α-Al2O3(0001) bearing 5.1 terminal OH and 5.1 bridging OH per nm² (hydroxylated), reaction O-H* + Si2Cl6 → O-Si(SiCl3)Cl2* + HCl (first ligand exchange; SiCl3 = trichlorosilyl), cell area 1.37 nm² by RPBE//r²SCAN+rVV10 (remark: r2SCAN+rVV10 missed its lab check on barriers; a higher saddle may lie on the way) => barrier height ΔE‡ referenced to the adsorbed reactant state 0.28 eV, ΔE‡ relative to separated reactants 1.10 eV, reverse activation barrier Ea,r with respect to the adsorbed products 0.63 eV, effective activation barrier E_eff (maximum height of any state above any preceding state, desorption included) 1.10 eV
OH-covered a-SiO2 with 4.1 OH nm⁻², reaction O-H* + O-WCl5* → (O)2WCl4* + HCl (later ligand exchange; following O-H* + WCl6 → O-WCl5* + HCl; the grafted W is bonded to one O of the surface), 1.45 nm² supercell by r²SCAN+rVV10 (remark: this method missed its lab check on barriers; may be largely strain; one patch of a glass that a learned potential made) => activation energy Ea 1.86 eV, Eb,rev referenced to the adsorbed products 1.35 eV
HfF4 surface with (100) orientation, ligand transfer F* + CCl4 → Cl* + CFCl3, which hands Cl to a top Hf atom (originally bonded to 6 F), 1.52 nm² supercell by HSE06-D3(BJ)//r²SCAN+rVV10 (remark: r2SCAN+rVV10 missed its lab check on barriers) => intrinsic barrier from the adsorbed state 0.46 eV, energy of the transition state relative to the isolated reactants 0.07 eV, activation energy of the reverse reaction, measured from an intermediate 0.30 eV
bare Ag(111), reaction WCl5 → WCl4* + Cl* (dissociative adsorption), 1.15 nm² cell by r²SCAN+rVV10 (remark: this method missed its lab check on barriers) => forward reaction barrier from the adsorbed state 0.39 eV, apparent activation energy (TS relative to the separated reactants) -1.67 eV, reverse activation barrier Ea(rev) 0.16 eV, ΔE‡_overall, largest rise from any state to a subsequent one 0.39 eV
clean strained-Si (001) surface (2×1, +3.0% in-plane strain), reaction Ge (adatom) + Si (top layer) → Ge (top layer) + Si (adatom) (an adatom's exchange into the top layer), 2.51 nm² supercell by RPBE//r²SCAN+rVV10 (remark: not checked against measurements; a bare dimer is flat rather than buckled in some state; on this stretched face a flat dimer may be lower) => activation energy (largest minimum-to-saddle rise) 1.52 eV
clean NiO(100), etch step PF3(g) → F (on 1 Ni) + PF2 (on 1 O), which forms POF2, where the POF2 is held as an anion (PF3 breaking its P-F bond), 1.38 nm² supercell by RPBE//r²SCAN+rVV10 (remark: not checked against measurements; no Hubbard U) => ETS − EIS 1.00 eV, energy of the transition state relative to the isolated reactants 0.84 eV, activation energy of the reverse reaction, measured from an intermediate 0.40 eV, max_(i<j) (Ej − Ei) along the reaction path 1.00 eV
β-Si3N4(0001) with surface group densities of 6.0 nm⁻² for NH2 and 6.0 nm⁻² for NH, etch step (*N)2(*NH)SiCl + H2O(g) → (*N)2(*NH)Si(OH) + HCl(g) (H2O replacing Cl), cell area 1.50 nm² by HSE06-D3(BJ)//r²SCAN+rVV10 with a CCSD(T) cluster correction (remark: r2SCAN+rVV10 missed its lab check on barriers; the saddle may be that of another motion) => ΔE‡ relative to the adsorbed reactants 1.92 eV, E(TS) − E(separated reactants) 1.54 eV, reverse activation barrier with respect to the adsorbed final state 1.63 eV
CaMgSi2O6 (amorphous), reaction Ca-O + H2 → Ca-H + H-O of one molecule with one Ca-O bond, at one 2.45 Å bond picked for a low product, with the attacked Ca bonded to 5 O, and the leaving O to 1 Si, 1 Mg and 1 Ca at angles of 98° and 137° to the bond by rev-vdW-DF2 on r²SCAN+rVV10 geometries (remark: barely checked against measurements; a learned potential made the glass; other bonds change too; probably about 0.2 eV too low, to judge by coupled cluster on molecules; the search is unsure in glasses with a metal; includes the molecule's move from another atom, where it may react more easily) => energy barrier relative to the most stable pre-reaction complex at the bond 1.00 eV
clean InP(110), etch step *InCl2 + Cl2(g) → *InCl2-Cl + Cl (on 1 P), where Cl is shared with In (Cl2 splitting its Cl-Cl bond; once the site has reacted with 2 Cl2), 1.47 nm² supercell by ωB97M-V//r²SCAN+rVV10 (remark: not checked against measurements; a barrierless path may exist; a higher saddle may lie on the way; a lower path may exist; the reference surface relaxed to a lower form; the saddle covers only a later part of the step) => ETS − EIS 0.97 eV, energy of the transition state relative to the isolated reactants -2.58 eV
clean (0001) surface of cobalt, etch step CF4(g) → CF3 (near the surface, with no covalent bond to it) + F (on 3 Co) (CF4 breaking its C-F bond), 0.84 nm² supercell by r²SCAN+rVV10 (remark: not checked against measurements) => intrinsic barrier from the adsorbed state 1.53 eV, energy of the transition state relative to the isolated reactants 1.31 eV, barrier height for the reverse reaction 0.40 eV, max_(i<j) (Ej − Ei) along the reaction path 1.53 eV
otherwise unpassivated InAs(110) surface, reaction C2H5* + H* → C2H6(g) (recombinative desorption) at two bonded surface atoms (In-C2H5 and As-H), 1.57 nm² supercell by ωB97M-V//r²SCAN+rVV10 (remark: r2SCAN+rVV10 missed its lab check on barriers) => activation energy Ea 1.71 eV, Eb,rev referenced to the adsorbed products 2.41 eV
(2×1)-reconstructed Si(100) surface with each dimer atom capped by a single H, etch step (*Si)2(*SiH)Si• + HBr(g) → (*Si)2(*SiH)SiBr + H(g) (the dangling bond taking Br from HBr), cell area 1.18 nm² by HSE06-D3(BJ)//r²SCAN+rVV10 with a ωB97M-V cluster correction (remark: r2SCAN+rVV10 missed its lab check on barriers; semilocal DFT tends to lower or remove radicals' barriers) => ΔE‡ relative to the adsorbed reactants 0.61 eV, E(TS) − E(separated reactants) 0.47 eV, reverse activation barrier with respect to the adsorbed final state 0.24 eV, ΔE_overall (maximum of later-state minus earlier-state energy, incl. desorption) 0.61 eV